First-principles data

RPBE//r2SCAN+rVV10 gives the etch step SF6(g) → 3 F (each on 1 Ni) + SF3 (near the surface, with no covalent bond to it), where the SF3 is held as a cation (SF6 breaking its S-F bond) on Ni (111) surface, no adsorbates (0.83 nm² surface cell) (remark: not checked against measurements) an activation energy Ea, referenced to the adsorbed state of 0.62 eV, an energy of the TS referenced to the separated reactants of 0.82 eV, an Eb,rev of 1.95 eV and an overall barrier height, max(Ej − Ei) for state j after state i of 0.82 eV.

RPBE//rev-vdW-DF2 gives the reaction Mo((CH3)3CN)2(N(CH3)2)2* → Mo((CH3)3CN)2(CH3NCH2)(N(CH3)2)* + H* on Mo(110) precovered with 14.3 Zn per nm² (1.75 nm² cell) (remark: it binds differently on the clean surface) a transition-state destabilization relative to the clean surface, both energies referenced to the gas (positive = less stable) of 2.84 eV.

r2SCAN ΔSCF on r2SCAN+rVV10 geometries predicts that an O atom (bonded to 2 H, and to Ga of the surface) of intact adsorbed H2O on bare, unpassivated (110) In0.5Ga0.5As (adsorbed at a surface density of 0.69 × 10¹⁴ per cm²) (remark: its lab check passed, but had no case like this; the alloy is an ordered stand-in) has an O 1s core ionization energy (relative to the vacuum level of the surface with no adsorbate, calibrated using one experimental peak) of 538.50 eV.

r2SCAN+rVV10//rev-vdW-DF2 gives the reaction Co(CO)3(NO)(g) + 3/2 O2(g) → Co(s) + 3 CO2(g) + NO(g) (remark: this method missed its lab check, putting depositions too far uphill) an electronic reaction energy ΔEr of -6.07 eV, a ΔG at 200 °C with each gas at 1 bar of -6.74 eV, a ΔG at 300 °C with each gas at 1 bar of -6.88 eV and a ΔG at 400 °C with each gas at 1 bar of -7.02 eV.